Simulation summary

SevenNet-l3i5 (machine-learned potential) run on tantalum(IV) oxide (TaO₂) in Pa-3 finished: Hill shear modulus = 24.73 GPa, Hill Young's modulus E_H = 71.65 GPa, C11 = 288.0 GPa, C12 = 204.0 GPa, C44 = 17.10 GPa, Poisson's ratio (Hill) = 0.449
PET-OMAD-S (machine-learned potential) run on MgPbAs₂ in P3m1 finished: Hill shear modulus = 14.84 GPa, Hill Young's modulus E_H = 39.55 GPa, C11 = 66.20 GPa, C12 = 41.85 GPa, C13 = 18.61 GPa, C33 = 67.24 GPa